DFT results

crystal; space group; system; functional; result
YNiP; P63/mmc; (10-14) surface, no spin; DFT (r2SCAN); workfunction 3.56 eV
Pb15OsTe24; P1; -; r²SCAN+rVV10; formation energy per atom -0.26 eV per atom